Computed values

formula, symmetry, theory, lowest ω_opt(Γ) (< 0 if imaginary) [cm⁻¹], electronic MFP λe (T = 300 K) [nm]
NbAl7, P2/m, DFT (PBEsol), 92.96, 7.303